DFT results

PBEsol run on BaZnOS (barium zinc oxysulfide) (Cmcm), (100) face, film thickness 7.8 Å finished: ionisation energy = 4.55 eV
PBEsol run on B2NP (R3m), (11-20) surface, 8.7 Å film finished: ionisation energy = 4.82 eV
PBEsol run on ordered In0.75Ga0.25N(11-20) surface (R3m), film thickness 8.6 Å finished: ionisation energy = 5.22 eV
HSE06@PBE run on GeSiN2O(001) surface (P21), film thickness 19.2 Å finished: ionisation energy = 7.47 eV
HSE06@PBE run on ordered Mg0.5Cd0.5Te(11-20) surface (P3m1), film thickness 9.3 Å finished: ionisation energy = 6.11 eV
PBE+D3(BJ) run on In6Se5S (Cm), 2D sheet, 2L (remark: doubtful) finished: ionisation energy = 5.74 eV
PBEsol run on KYS2 (R-3m), (11-20) surface, 8.1 Å film finished: ionisation energy = 4.73 eV
PBE run on LaCuOSe (lanthanum copper oxyselenide) (P4/nmm), (100) face, film thickness 8.1 Å finished: ionisation energy = 3.62 eV